Task: estimate the DFT (r2SCAN) result for NbCo4B2 (space group Cmmm) (spin polarization neglected).
Answer: D(E) averaged from about 0.2 eV below to about 0.2 eV above E_F 1.163 states/eV per atom

Q: What does rSCAN give for Y4Ir3Au (space group P4/mmm) (at 3 GPa)?
A: The computed bandgap energy is 0.00 eV.